Computed values

When the etch step *YF2 + *O + HF(g) + H2O(g) → *YF2-F + *O-H + H2O(g) (HF splitting its H-F bond over YF2 and O, with H2O as the proton's relay) on fluorinated bixbyite Y2O3(111), with 3.1 bridging F per nm² (1.94 nm² slab cell) is calculated with r2SCAN+rVV10, the length of the new Y-F bond in the product is 2.09 Å and the length of the new O-H bond in the product is 0.98 Å.